Simulation summary

HSE predicts that Heusler Co2MnSb [Fm-3m] (at 6 GPa) has a DOS near E_F (about ±0.2 eV) of 0.158 states/eV per atom, a near-E_F spin polarization of 79.91 % and a largest on-site spin moment of 3.828 μB.
r²SCAN+D3(BJ)-ATM predicts that KBr2 [R-3m, No. 166] has a mean atomic volume of 43.5 Å³ per atom.